Simulation summary

| Crystal | Symmetry | System | Method | Work function Φ [eV] |
|---|---|---|---|---|
| TiNiSi2 | Pmn21 | (100) surface, 5.7 Å film | DFT (r2SCAN) | 4.48 |
| ReWO₄ | - | nanosheet | rev-vdW-DF2 | 5.31 |